Q: What does HSE06 give for W on Hf's site next to a vacancy of Hf in HfZrO4 [Pc] (polar orthorhombic phase, Hf and Zr in alternate (001) planes, charge -3, spin 1/2, about C1 symmetry, nucleus: Zr with 7 O at 1.94 to 2.46 Å, 3.87 Å from the atom with the most spin) (remark: not checked against measurements)?
A: The quadrupole coupling eQVzz/h of ⁹¹Zr is -27.1 MHz and the field-gradient asymmetry η is 0.45.

Task: estimate the HSE06 result for a $\mathrm{Mo_{Zr}}$ center in monoclinic ZrO$_{2}$ (charge 0, spin 1, about C1 symmetry, nucleus: Zr with 7 O at 2.05 to 2.28 Å, 3.43 Å from the atom with the most spin) (remark: not checked against measurements).
Answer: quadrupole coupling eQVzz/h of ⁹¹Zr -21.4 MHz and field-gradient asymmetry η 0.22